Calculated properties

[r2SCAN with HSE06 band edges] GeTa₂O₆ in Cc, Taᵢ (remark: further charges may be stable): (+5/+3) level relative to the valence band maximum = 2.02 eV, (+5/+3) level's depth below the conduction band minimum = 1.28 eV, (+3/+2) level relative to the valence band maximum = 2.29 eV, (+3/+2) level's depth below the conduction band minimum = 1.01 eV, (+2/+1) level relative to the valence band maximum = 2.58 eV, (+2/+1) level's depth below the conduction band minimum = 0.72 eV
[r2SCAN with HSE06 band edges] ordered Ga₀.₂₅Al₀.₇₅N in Pm, N_Ga: (−1/−2) level relative to the valence band maximum = 3.63 eV, (−1/−2) level's depth below the conduction band minimum = 1.30 eV, (−2/−3) level relative to the valence band maximum = 4.03 eV, (−2/−3) level's depth below the conduction band minimum = 0.90 eV
[DFT-HSE06] Li₄SrP₂ in R-3m, Va_P (remark: further charges may be stable): (+2/+1) level relative to the valence band maximum = 0.44 eV, (+2/+1) level's depth below the conduction band minimum = 1.21 eV, (+1/0) level relative to the valence band maximum = 1.62 eV, (+1/0) level's depth below the conduction band minimum = 0.03 eV
[r2SCAN+rVV10 with HSE06 band edges] MgCdSe2 in P3m1, interstitial Se: (+2/+1) level relative to the valence band maximum = 0.26 eV, (+2/+1) level's depth below the conduction band minimum = 2.11 eV, (+1/0) level relative to the valence band maximum = 0.42 eV, (+1/0) level's depth below the conduction band minimum = 1.94 eV, (0/−2) level relative to the valence band maximum = 2.07 eV, (0/−2) level's depth below the conduction band minimum = 0.29 eV